{"formula": "Mg2HgTe3", "sg": "Imm2", "xc": "r2SCAN+rVV10", "E_f [eV atom⁻¹]": -0.7}
{"formula": "Ta2NbMoTe8 (tantalum niobium molybdenum telluride)", "sg": "No. 44", "xc": "vdW-DF3-opt2", "E_f [eV atom⁻¹]": -0.3}
{"formula": "LaMgAl3 intermetallic", "sg": "No. 107", "xc": "r2SCAN", "E_f [eV atom⁻¹]": -0.3}
{"formula": "Na6Ag7 intermetallic", "sg": "No. 166", "xc": "r2SCAN+rVV10", "E_f [eV atom⁻¹]": 0.0}
{"formula": "PbFCl-type strontium fluoride chloride", "xc": "r2SCAN", "E_f [eV atom⁻¹]": -3.6}
{"formula": "K3BaNb4O12 (potassium barium niobium oxide)", "sg": "No. 229", "xc": "r2SCAN+rVV10", "E_f [eV atom⁻¹]": -2.9}
{"formula": "Li3TiIn4 intermetallic", "sg": "No. 123", "xc": "r2SCAN", "E_f [eV atom⁻¹]": -0.3}
{"formula": "CaSiO3 (monocalcium silicate)", "sg": "No. 14", "xc": "r2SCAN", "E_f [eV atom⁻¹]": -3.2, "measured": "CaSiO3 (wollastonite, P-1): formation enthalpy -1567.3 kJ/mol (298 K)"}